Simulation summary

HSE06 on r2SCAN+rVV10 geometries run on an antiparallel bilayer of HfSe2 in AbC AcB stacking, at -2% biaxial strain, sites lettered from the bottom, anions in capitals (remark: not checked against measurements) finished: avg. ESP at upper-layer atoms minus avg. ESP at lower-layer atoms = 52.6 mV
rev-vdW-DF2 with spin-orbit coupling run on bilayer α-In2Se3 with AcBbA BcCaB stacking (tetrahedral sides facing each other), at -4% biaxial strain, sites lettered from the bottom, anions in capitals (remark: not checked against measurements; a layer's own planes slip at some shifts, so it may keep its form only by symmetry) finished: avg. ESP at upper-layer atoms minus avg. ESP at lower-layer atoms = -17.2 mV
HSE06 on r2SCAN+rVV10 geometries run on bilayer HfS2 stacked AbC AcB with one layer rotated in plane by 180°, at -2% biaxial strain, sites lettered from the bottom, anions in capitals (remark: not checked against measurements) finished: avg. ESP at upper-layer atoms minus avg. ESP at lower-layer atoms = 31.2 mV
rev-vdW-DF2 with spin-orbit coupling run on bilayer PtS2 stacked AbC AcB with one layer rotated in plane by 180°, at +2% biaxial strain, sites lettered from the bottom, anions in capitals (remark: not checked against measurements) finished: avg. ESP at upper-layer atoms minus avg. ESP at lower-layer atoms = 100.0 mV